compound & case & functional & remark & result \\
\hline
H-terminated Si(100)-(2×1), one H per surface dimer atom & reaction Si-H* + SiMe3(NMe2) → Si-NMe2* + SiHMe3 (SiMe3(NMe2) = (dimethylamino)trimethylsilane), surface cell area 1.18 nm² & rev-vdW-DF2//r²SCAN+rVV10 & r2SCAN+rVV10 missed its lab check on barriers & ΔE‡ (from the adsorbed state) 1.34 eV; ΔE‡ relative to the separated reactants 0.89 eV \\
the gas-phase reaction CH2CCHC(CH2)OH → CH2CCCCH2 + H2O & - & r²SCAN+rVV10//PBE0-D3(BJ) & not checked against measurements & molar reaction enthalpy at 298 K 132.0 kJ/mol \\
amorphous Si3N4 with 4.3 NH2 and 4.3 NH per nm² & GeH4 adsorbed, 1.16 nm² cell & transition-state theory on ωB97M-V//r²SCAN+rVV10 & not checked against measurements; one patch of a glass that a learned potential made; the slab has a lower form & Arrhenius activation energy of molecular desorption at 250 °C 0.28 eV; common logarithm of k_des in s⁻¹ for the molecularly adsorbed species leaving intact at 150 °C 11.2; common logarithm of k_des in s⁻¹ for the molecularly adsorbed species leaving intact at 250 °C 11.9; common logarithm of k_des in s⁻¹ for the molecularly adsorbed species leaving intact at 350 °C 12.3; common logarithm of k_des in s⁻¹ for the molecularly adsorbed species leaving intact at 450 °C 12.6 \\
Ti-substituted ZrO2 with the tetragonal P42/nmc structure and an Ti cation fraction of 6.25% & film constrained in plane to the (001) net of the polar phase, biaxially strained by +1%, own lowest-energy orientation, alloy modeled by one Zr30Ti2O64 SQS & HSE06 on r²SCAN+rVV10 geometries & not checked against measurements; the tetragonal cell is distorted, and is tetragonal only on average & computed band gap (counting any defect levels) 5.21 eV \\
gaseous TaBr4 & name: tantalum tetrabromide & r²SCAN-D4//ωB97X-D3(BJ) & not checked against measurements & vertical ionization potential 7.03 eV; ionization energy (adiabatic) 6.76 eV; vertical first electron affinity 1.75 eV; adiabatic EA 1.98 eV; first VDE of the corresponding monoanion 2.31 eV \\
hydroxylated α-cristobalite SiO2(101) (single silanols, 4.9 OH/nm²) & N atom (in C10H24MoN3; bonded to 2 C and Mo) of the adsorbed product of the step O-H* + Mo(NtBu)2(NMe2)2 → O-Mo(NtBu)2(NMe2)* + HNMe2, adsorption density 0.61 nm⁻² & HSE06 ΔSCF on r²SCAN+rVV10 geometries & its lab check passed, but had no case like this; the product may have lower forms & N 1s binding energy (referenced to the vacuum level of the adsorbate-free surface, calibrated to one measured line) 404.01 eV \\
gas-phase reaction ZnCl(StBu) → ZnCl(SH) + Me2C=CH2 & - & transition-state theory on ωB97M-V//PBE0-D3(BJ) & not checked against measurements & log10(k∞/s⁻¹) at 200 °C -10.3; log10(k∞/s⁻¹) at 300 °C -5.9; log10(k∞/s⁻¹) at 400 °C -2.9 \\
breaking of the Ti-O bond by aqueous F⁻ in titanium silicate modeled as the cluster Ti(OH)3-OSi(OH)3 & 3 extra explicit H2O, [etchant] = 1 M, incoming ligand coordinates to the metal first & PBE0-D3(BJ)/SMD//B3LYP-D4 & this method missed its lab check; the change with temperature is unreliable; the metal has fewer neighbors than in many solids, so may react far more easily than its film; the metal may hold too few waters; ωB97M-V's barriers on metals are below measured ones; forms with a further bridge, which can be much lower, were left out & log10 of the pseudo-first-order Eyring rate constant per bond in s⁻¹ at 80 °C and 1 mol/L etchant 5.8 \\
InF3(01-12) & ligand transfer F* + SiCl2(CH3)2 → Cl* + SiFCl(CH3)2, which hands Cl to a top In atom (originally bonded to 6 F), 1.17 nm² supercell & r²SCAN+rVV10 & - & Cl-In separation at the saddle point (bond formed in the reaction) 2.45 Å; Si-F separation at the saddle point (bond formed in the reaction) 1.79 Å; interatomic Si-Cl distance in the activated complex (bond cleaved by the reaction) 2.53 Å; F-In interatomic distance at the saddle point, shorter of two bonds the reaction breaks 2.11 Å; F–In distance at the saddle point, longer of two bonds broken by the reaction 3.50 Å; minimum possible magnitude of the TS imaginary frequency 70 cm⁻¹ \\
F at the coherent interface of W(001) with TiN(001) & A = 0.80 nm² per solute, coincidence lattice of 1:1 surface meshes, azimuthal rotation 0°, TiN strained by 5.9% and 5.9% & r²SCAN & not checked against measurements; an idealized interface, with no sites tried inside the TiN; a lower, rearranged form isn't counted; the host has moments that may be an artifact & ΔE_seg^s, bulk W substitutional site → TiN fracture surface (negative if segregation is favored) -6.95 eV \\
single tin adatom on suspended monolayer MoSe2 (1H polytype) without defects & landing site, 81 atoms in the sheet supercell & HSE06+rVV10 on r²SCAN+rVV10 geometries & - & HOMO energy referenced to vacuum at the atom-bearing face -4.79 eV; lowest unoccupied eigenvalue aligned to the electrostatic vacuum potential on the atom's side -3.82 eV \\
SiH2(NEt2)2 adsorbed on hydroxylated rutile SnO2(110), with 4.7 terminal OH and 4.7 bridging OH per nm² & non-dissociative adsorption, θ = 0.58 nm⁻² & RPBE-D3//r²SCAN+rVV10 & not checked against measurements; the gap nearly closes, so it's sensitive to the cell and method; depends on the slab's thickness; at best metastable, as a reacted form is lower in r2SCAN+rVV10 & adsorbate binding energy E_b (more negative = stronger binding) -0.80 eV \\